First-principles data

| Formula | System | Method | Remark | Molecular E_ads, negative for exothermic adsorption [eV] |
|---|---|---|---|---|
| a-HfO2 (6.7 OH/nm²) | TiCl4 adsorbed, 1.19 nm² cell | r2SCAN+rVV10 | not checked against measurements; includes a surface proton's move; one patch of a glass that a learned potential made; the adsorbed molecule has a nearly broken bond | -2.24 |
| clean (111) facet of Cu | TaCl5 adsorbed on a full inhibitor layer of aniline (bound by aniline → C6H6N* + ½ H2; 5.4 per nm²), 1.48 nm² cell | rev-vdW-DF2//r2SCAN+rVV10 | not checked against measurements | -0.36 |
| bare Ru(0001) | H2O adsorbed on a full inhibitor layer of hexafluoroacetylacetone (enol) (bound by Hhfac → C5HO2F6* + ½ H2; 2.5 per nm²), 1.57 nm² cell | optB88-vdW//r2SCAN+rVV10 | r2SCAN+rVV10 missed its lab check on layers' densities and losses; includes a rearrangement of the surface | -0.77 |
| amorphous Al2O3 with 7.2 OH per nm², carrying the product of Mo(cht)(CO)3 → Mo(cht)(CO)2* + CO | H2 adsorbed, 1.11 nm² cell | optB88-vdW//r2SCAN+rVV10 | not checked against measurements; one patch of a glass that a learned potential made; the slab has a lower form | -0.17 |
| a-SiO2 (4.1 OH/nm²) | dimethylbis(methylcyclopentadienyl)hafnium adsorbed, 1.45 nm² cell | HSE06-D3(BJ)//r2SCAN+rVV10 | not checked against measurements; one patch of a glass that a learned potential made; the slab has a lower form | -1.22 |
| clean (110) facet of W | bis(ethylcyclopentadienyl)ruthenium adsorbed on a full inhibitor layer of bis(dimethylamino)dimethylsilane (bound by SiMe2(NMe2)2 → SiC4H12N* + C2H6N*; 1.3 per nm²), 1.48 nm² cell | rev-vdW-DF2//r2SCAN+rVV10 | not checked against measurements | -0.63 |
| bare TiN(100) | bis(cyclopentadienyl)ruthenium adsorbed on a full inhibitor layer of pyridine (bound by pyridine → C5H4N* + ½ H2; 4.5 per nm²), less one molecule per cell,, 1.78 nm² cell | r2SCAN+rVV10 | not checked against measurements | -0.60 |
| amorphous Si3N4 film surface with NH2 and NH site densities of 4.3 and 4.3 nm⁻², respectively | (ethylcyclopentadienyl)(pyrrolyl)ruthenium adsorbed on a full inhibitor layer of acetylacetone (enol) (bound by Hacac + NH2* → C5H7O2* + NH3; 3.4 per nm²), less one molecule per cell,, 1.16 nm² cell | rev-vdW-DF2//r2SCAN+rVV10 | not checked against measurements; one patch of a glass that a learned potential made; the slab has a lower form | -0.72 |